First-principles data

r2SCAN predicts that TaTi in Pmmm (1 + 1 superlattice) has a mean interatomic distance between tantalum and its 11 nearest neighbouring atoms of 2.941 Å.